Computed values

When Ca₂N (R-3m, No. 166) is calculated with DFT-r2SCAN, the ρλ perpendicular to the c-axis is 22.34 10⁻¹⁶ Ω m² and the (ρλ)_c is 326.1 10⁻¹⁶ Ω m².
When Au (Fm-3m) (+2% biaxial strain in the (001) plane) is calculated with DFT-PBEsol, the ρλ perpendicular to the c-axis is 8.321 10⁻¹⁶ Ω m², the (ρλ)_c is 8.496 10⁻¹⁶ Ω m² and the average of the two in-plane principal stresses (tension taken as positive) is 0.932 GPa.
We ran DFT-r2SCAN on hexagonal NiS and found that its ρλ perpendicular to the c-axis is 15.59 10⁻¹⁶ Ω m² and its (ρλ)_c is 7.328 10⁻¹⁶ Ω m².
We ran DFT-PBEsol on fluorite-type LaH2 (Fm-3m) (+1% biaxial strain in the (001) plane, other dimensions held) and found that its ρλ perpendicular to the c-axis is 17.19 10⁻¹⁶ Ω m², its (ρλ)_c is 16.79 10⁻¹⁶ Ω m², its E(ε) − E(0) is 1.326 meV/atom and its average of the two in-plane principal stresses (tension taken as positive) is 1.421 GPa.
When rock-salt CNb (Fm-3m, No. 225) ((001)-plane biaxial strain: -1.6%) is calculated with DFT-r2SCAN, the ρλ perpendicular to the c-axis is 7.016 10⁻¹⁶ Ω m², the (ρλ)_c is 7.155 10⁻¹⁶ Ω m², the E(ε) − E(0) is 13.50 meV/atom and the average of the two in-plane principal stresses (tension taken as positive) is -12.71 GPa.
When AgCd (Pm-3m) (+1.2% uniaxial strain along [111]) is calculated with DFT (LDA), the ρλ perpendicular to the c-axis is 8.756 10⁻¹⁶ Ω m², the (ρλ)_c is 8.455 10⁻¹⁶ Ω m², the E(ε) − E(0) is 1.232 meV/atom and the axial stress under uniaxial loading (tensile positive) is 1.875 GPa.
We ran DFT-r2SCAN on CdTi₂ (I4/mmm, No. 139) and found that its ρλ perpendicular to the c-axis is 16.05 10⁻¹⁶ Ω m² and its (ρλ)_c is 30.42 10⁻¹⁶ Ω m².
When fcc Ir ((001)-plane biaxial strain: -1.5%) is calculated with DFT-r2SCAN, the ρλ perpendicular to the c-axis is 3.749 10⁻¹⁶ Ω m², the (ρλ)_c is 3.478 10⁻¹⁶ Ω m², the E(ε) − E(0) is 13.90 meV/atom and the average of the two in-plane principal stresses (tension taken as positive) is -10.84 GPa.
When CV₂ (P-3m1, No. 164) (in the Nb₂C lattice) is calculated with DFT-PBEsol, the ρλ perpendicular to the c-axis is 20.14 10⁻¹⁶ Ω m² and the (ρλ)_c is 22.75 10⁻¹⁶ Ω m².
When anti-NiAs-type NNb (4 GPa) is calculated with DFT-r2SCAN, the ρλ perpendicular to the c-axis is 28.33 10⁻¹⁶ Ω m² and the (ρλ)_c is 19.82 10⁻¹⁶ Ω m².
When white tin (Sn) ((001)-plane biaxial strain: -1%) is calculated with DFT-r2SCAN, the ρλ perpendicular to the c-axis is 8.335 10⁻¹⁶ Ω m², the (ρλ)_c is 9.440 10⁻¹⁶ Ω m², the E(ε) − E(0) is 2.171 meV/atom and the average of the two in-plane principal stresses (tension taken as positive) is -1.263 GPa.
When AlB2-type NbB2 (P6/mmm) is calculated with DFT-PBEsol, the ρλ perpendicular to the c-axis is 6.204 10⁻¹⁶ Ω m² and the (ρλ)_c is 5.798 10⁻¹⁶ Ω m².
When C₃NbTa₂ (P-3m1, No. 164) (in the HfTa₂C₃ lattice) is calculated with DFT-PBEsol (remark: doubtful), the ρλ perpendicular to the c-axis is 7.459 10⁻¹⁶ Ω m².
When hcp Ag (P63/mmc) is calculated with PBE+rVV10L, the ρλ perpendicular to the c-axis is 7.989 10⁻¹⁶ Ω m² and the (ρλ)_c is 8.751 10⁻¹⁶ Ω m².
When Ti (Fm-3m, No. 225) ((111)-plane biaxial strain: +1.6%) is calculated with DFT-PBEsol, the ρλ perpendicular to the c-axis is 5.281 10⁻¹⁶ Ω m², the (ρλ)_c is 5.774 10⁻¹⁶ Ω m², the E(ε) − E(0) is 5.231 meV/atom and the average of the two in-plane principal stresses (tension taken as positive) is 3.227 GPa.
We ran rVV10 on B2 AlCo (Pm-3m, No. 221) ((001)-plane biaxial strain: -0.5%) and found that its ρλ perpendicular to the c-axis is 18.10 10⁻¹⁶ Ω m², its (ρλ)_c is 16.11 10⁻¹⁶ Ω m², its E(ε) − E(0) is 0.576 meV/atom and its average of the two in-plane principal stresses (tension taken as positive) is -1.470 GPa.
When Al₃CuIr (P3m1, No. 156) is calculated with DFT-r2SCAN, the ρλ perpendicular to the c-axis is 13.95 10⁻¹⁶ Ω m², the (ρλ)_c is 28.23 10⁻¹⁶ Ω m², the νH is 0.254, the speed of sound (longitudinal, polycrystalline) is 5.937 km/s, the shear sound speed (polycrystalline) is 3.410 km/s and the elastic Debye temperature θD is 454.8 K.
When fcc Cu ((001)-plane biaxial strain: -0.8%) is calculated with vdW-DF-cx, the ρλ perpendicular to the c-axis is 6.527 10⁻¹⁶ Ω m², the (ρλ)_c is 6.477 10⁻¹⁶ Ω m², the E(ε) − E(0) is 0.382 meV/atom and the average of the two in-plane principal stresses (tension taken as positive) is -0.859 GPa.
We ran DFT-PBEsol on CuPdSbSn (P3m1, No. 156) and found that its ρλ perpendicular to the c-axis is 9.158 10⁻¹⁶ Ω m² and its (ρλ)_c is 13.00 10⁻¹⁶ Ω m².
When D022-Ga₃Ti is calculated with DFT-PBEsol, the ρλ perpendicular to the c-axis is 13.84 10⁻¹⁶ Ω m² and the (ρλ)_c is 15.58 10⁻¹⁶ Ω m².
When fluorite-type CoSi₂ (uniaxial [001] strain of -3%) is calculated with DFT-PBEsol, the ρλ perpendicular to the c-axis is 8.848 10⁻¹⁶ Ω m², the (ρλ)_c is 9.772 10⁻¹⁶ Ω m², the E(ε) − E(0) is 5.731 meV/atom and the axial stress under uniaxial loading (tensile positive) is -4.980 GPa.
We ran DFT-r2SCAN on CuIrPtRu (P4mm, No. 99) and found that its ρλ perpendicular to the c-axis is 6.859 10⁻¹⁶ Ω m², its (ρλ)_c is 12.09 10⁻¹⁶ Ω m², its νH is 0.276, its speed of sound (longitudinal, polycrystalline) is 5.223 km/s, its shear sound speed (polycrystalline) is 2.904 km/s and its elastic Debye temperature θD is 402.6 K.
We ran DFT-r2SCAN on B2 AgMg (ε_biax = +4.5% in the (001) plane, all other strains zero) and found that its ρλ perpendicular to the c-axis is 9.610 10⁻¹⁶ Ω m², its (ρλ)_c is 9.639 10⁻¹⁶ Ω m², its E(ε) − E(0) is 30.42 meV/atom and its average of the two in-plane principal stresses (tension taken as positive) is 5.546 GPa.
We ran DFT-PBEsol on CNNbTi (P3m1, No. 156) (in the NbWCN lattice) and found that its ρλ perpendicular to the c-axis is 9.022 10⁻¹⁶ Ω m² and its (ρλ)_c is 14.35 10⁻¹⁶ Ω m².
We ran DFT-PBEsol on B2 AuZn (Pm-3m) (-0.8% biaxial strain in the (001) plane) and found that its ρλ perpendicular to the c-axis is 8.200 10⁻¹⁶ Ω m², its (ρλ)_c is 8.206 10⁻¹⁶ Ω m² and its average of the two in-plane principal stresses (tension taken as positive) is -0.195 GPa.
When Heusler GeLiPd₂ (uniaxial [001] strain of -1%) is calculated with DFT-r2SCAN, the ρλ perpendicular to the c-axis is 7.679 10⁻¹⁶ Ω m² and the (ρλ)_c is 7.953 10⁻¹⁶ Ω m².
When N₃Nb₂Ti (P-6m2, No. 187) is calculated with DFT-PBEsol, the ρλ perpendicular to the c-axis is 14.32 10⁻¹⁶ Ω m², the (ρλ)_c is 109.5 10⁻¹⁶ Ω m², the νH is 0.237, the speed of sound (longitudinal, polycrystalline) is 8.855 km/s, the shear sound speed (polycrystalline) is 5.199 km/s and the elastic Debye temperature θD is 789.0 K.
When C₂TaTi (P-6m2, No. 187) is calculated with DFT-r2SCAN, the ρλ perpendicular to the c-axis is 21.56 10⁻¹⁶ Ω m² and the (ρλ)_c is 7.485 10⁻¹⁶ Ω m².
When C₂TaZr (P-6m2, No. 187) is calculated with DFT-PBEsol, the ρλ perpendicular to the c-axis is 9.737 10⁻¹⁶ Ω m² and the (ρλ)_c is 7.700 10⁻¹⁶ Ω m².
We ran DFT-PBEsol on CuPt₃ (P-6m2, No. 187) and found that its ρλ perpendicular to the c-axis is 4.794 10⁻¹⁶ Ω m² and its (ρλ)_c is 7.836 10⁻¹⁶ Ω m².
We ran DFT-PBEsol on β-La ((001)-plane biaxial strain: +1%) and found that its ρλ perpendicular to the c-axis is 6.958 10⁻¹⁶ Ω m², its (ρλ)_c is 6.968 10⁻¹⁶ Ω m² and its average of the two in-plane principal stresses (tension taken as positive) is 0.552 GPa.
When hcp Tc (P63/mmc) is calculated with DFT-PBEsol, the ρλ perpendicular to the c-axis is 5.507 10⁻¹⁶ Ω m² and the (ρλ)_c is 3.826 10⁻¹⁶ Ω m².